Computed values

Q: What does r2SCAN meta-GGA give for Mg₃Sc₄Rh (P4/mmm)?
A: The density of states within about 0.4 eV of the Fermi energy is 0.772 states/eV per atom, the spin polarisation near the Fermi level is 11.31 % and the maximum local spin moment is 0.315 Bohr magnetons.

Q: What does DFT (PBEsol) give for Te (P212121)?
A: The a-axis length is 7.205 Å, the b is 8.235 Å, the c lattice constant is 9.289 Å, the ρ is 6.151 g/cm3, the average nearest-neighbour interatomic distance is 2.841 Å and the minimum nearest-neighbour distance is 2.806 Å.
Experimentally, Te (rhombic) has a density of 6.24 g/cm³ (293 K).

Q: What does r2SCAN meta-GGA give for the (10-10) surface of TiNi2Si6 (P-3m1) (6.4 Å film)?
A: The density of states within about 0.2 eV of the Fermi energy is 0.514 states/eV per atom.

Q: What does DFT (PBEsol) give for AgZnCdGaTe₄ (Pm)?
A: The B0 is 45 GPa.

Task: estimate the HSE06 hybrid DFT result for a neutral Sc vacancy defect (site 3 of 3) in Sc₅GaN₆ (C2/m) (36-atom cell, chemical potentials of the pure elements) (remark: doubtful: it includes the strain energy of another functional's geometry).
Answer: defect formation energy 11.12 eV

Task: estimate the HSE06 hybrid DFT result for Sr₂PAt (R3̄m).
Answer: calculated band gap Eg 2.44 eV

Q: What does r2SCAN meta-GGA give for CaAu₂In₂ (I4/mmm)?
A: The formation energy is -0.56 eV/atom.

Q: What does DFT (PBEsol) give for the (010) surface plane of Li₂UTe₃ (C2/m) (film thickness 6.4 Å)?
A: The average nearest-neighbour interatomic distance is 2.859 Å, the film thickness (nucleus to nucleus) is 4.528 Å and the minimum nearest-neighbour distance is 2.773 Å.